## ordered BaYAgS<sub>2</sub>Te<sub>0.5</sub>Se<sub>0.5</sub> [Amm2, No. 38]
r2SCAN+D3(BJ)-ATM results
mean electronic relative permittivity: 6.033
long-wavelength refractive index (mean over directions): 2.456

## ordered In<sub>0.6</sub>Ga<sub>0.4</sub>P<sub>0.4</sub>Sb<sub>0.6</sub> [C2, No. 5], (010) biaxial strain, ε = -0.8%
HSE results
calculated band gap: 0.85 eV

## ordered Ga<sub>0.6</sub>Al<sub>0.4</sub>As<sub>0.2</sub>P<sub>0.8</sub> [Imm2, No. 44]
GGA-PBEsol results
volume: 20.7 Å³/atom

## cadmium diarsenide (CdAs<sub>2</sub>) [I4<sub>1</sub>22, No. 98], uniaxial [110] strain of -2.4%
PET-OMat-S (machine-learned potential) results
mean lattice thermal conductivity at 300 K: 2.041 W/(m K)
lattice thermal conductivity across the c axis at 300 K: 1.517 W/(m K)
lattice thermal conductivity along the c axis at 300 K: 3.089 W/(m K)
mean lattice thermal conductivity at 300 K with a single isotope of each element: 2.051 W/(m K)

## AgSc<sub>2</sub>BiSe<sub>2</sub> [I-4m2, No. 119]
r²SCAN results
volume: 30.5 Å³/atom

## LuScIn<sub>4</sub>S<sub>8</sub> [C2/m, No. 12]
r²SCAN results
volume: 23.9 Å³/atom

## Al<sub>2</sub>Ga<sub>2</sub>P<sub>2</sub>BiSb [Pmm2, No. 25]
HSE results
volume: 25.1 Å³/atom

## BaMgCu2 [R3m]
r²SCAN results
volume: 25.3 Å³/atom